First-principles data

## trimethylsilylated α-cristobalite SiO2(101) with 2.4 OSiMe3 and 2.4 OH per nm², etch step (*O)Si(CH3)3 + SF4(g) → (*O)SiF(CH3)2 + CH3(SF3)(g) (SF4 replacing CH3), 1.63 nm² slab cell
HSE06-D3(BJ)//r²SCAN+rVV10 results
remark: r2SCAN+rVV10 missed its lab check on barriers; a lower path may exist
reaction barrier with respect to the adsorbed reactant: 2.28 eV
energy of the transition state relative to the isolated reactants: 2.02 eV
backward barrier from the adsorbed product state: 4.50 eV
overall activation barrier including product desorption (maximum energy increase from any state to a subsequent one): 2.28 eV

## hydroxylated monoclinic HfO2(001), with 7.6 bridging OH per nm², reaction O-H* + TaCl5 → O-TaCl4* + HCl (first ligand exchange), 1.06 nm² cell
r²SCAN+rVV10 results
remark: this method missed its lab check on barriers; a lower path may exist
activation energy with respect to the adsorbed reactant: 0.69 eV
apparent activation energy (TS relative to the separated reactants): -1.59 eV
effective energy barrier including the desorption step (largest climb from any state to any later state): 0.69 eV

## OH-functionalized (0001) surface of 4H-SiC (one Si–OH bond per top Si atom), etch step (*C)3Si(OH) + HF(g) + H2O(g) → (*C)3SiF + H2O(g) + H2O(g) (HF replacing OH, with H2O as the proton's relay), A_cell = 0.98 nm²
HSE06-D3(BJ)//r²SCAN+rVV10 with a ωB97M-V cluster correction results
remark: r2SCAN+rVV10 missed its lab check on barriers; on the hexagonally stacked one of this polytype's two terraces
reaction barrier measured from the adsorbed initial state: 1.62 eV
E(TS) − E(separated reactants): 0.70 eV
backward barrier from the surface-bound products: 1.84 eV

## NH2/NH-terminated amorphous Si3N4 (4.3 NH2/nm², 4.3 NH/nm²), reaction N-[C2H6ClSi]* + MoCl5 → N-MoCl4* + [C2H6ClSi]Cl at a full inhibitor layer of dichlorodimethylsilane (bound by SiMe2Cl2 + H* → SiC2H6Cl* + HCl; 2.6 per nm²), in-plane cell area 1.16 nm²
optB88-vdW//r²SCAN+rVV10 results
remark: not checked against measurements; from a constrained structure, not a true saddle; its edge-sharing tetrahedra may be unusually reactive; its electronic state is in doubt; one patch of a glass that a learned potential made; the slab has a lower form
energy barrier with respect to the adsorbed state: 3.74 eV

## otherwise H-covered Si(110), reaction SiH3CH3(g) → SiH2CH3* + H* (dissociative adsorption; SiH2CH3 goes to the Ge atom and H to the Si atom) at two bonded surface atoms (bare Si and bare Ge), 1.25 nm² cell
r²SCAN+rVV10 results
remark: this method missed its lab check on barriers
activation energy with respect to the adsorbed reactant: 0.47 eV
apparent activation energy (TS relative to the separated reactants): -0.06 eV
reverse barrier: 2.05 eV
overall reaction barrier, maximum energy rise from any state to a subsequent state: 0.47 eV

## otherwise H-covered Si(001)-2×1 with rebonded SB steps, reaction SiH4(g) → SiH3* + H* (dissociative adsorption) at two neighbouring rebonded atoms at a step's foot (bare Si and bare Si), 4.73 nm² cell
RPBE//r²SCAN+rVV10 results
remark: r2SCAN+rVV10 missed its lab check on barriers
activation energy with respect to the adsorbed reactant: -0.02 eV
apparent activation energy (TS relative to the separated reactants): 0.09 eV
reverse barrier: 2.20 eV
overall reaction barrier, maximum energy rise from any state to a subsequent state: 0.11 eV

## amorphous Al2O3 with 7.2 OH per nm², reaction [C4H9O3P]H* + Mo(NtBu)2(NMe2)2 → [C4H9O3P]Mo(NtBu)2(NMe2)* + HNMe2 (Mo(NtBu)2(NMe2)2 = bis(tert-butylimido)bis(dimethylamido)molybdenum) at a full inhibitor layer of butylphosphonic acid (bound by BuPO3H2 + OH* → PC4H10O3* + H2O; 5.4 per nm²), 1.11 nm² cell
r²SCAN+rVV10 results
remark: not checked against measurements; crowded by its periodic images; one patch of a glass that a learned potential made; the reference layer relaxed to a lower form; the slab has a lower form
energy barrier with respect to the adsorbed state: 1.17 eV

## clean (11-20) surface of GaN, reaction In(CH3)3(g) → In(CH3)2* + CH3* (dissociative adsorption; In(CH3)2 goes to the N atom and CH3 to the Ga atom) at two bonded surface atoms (bare Ga and bare N), in-plane supercell area 1.14 nm²
r²SCAN+rVV10 results
remark: this method missed its lab check on barriers; a lower path may exist
activation energy with respect to the adsorbed reactant: 0.38 eV
apparent activation energy (TS relative to the separated reactants): -1.62 eV
reverse barrier: 0.58 eV

## clean Mo(110), reaction HfCpCl3 → C5H4Cl3Hf* + H* (by C-H scission; HfCpCl3 = trichloro(cyclopentadienyl)hafnium), in-plane cell area 1.12 nm²
r²SCAN+rVV10 results
remark: this method missed its lab check on barriers; a lower path may exist; other bonds change too; the adsorbed molecule has a nearly broken bond
energy barrier with respect to the adsorbed state: 0.45 eV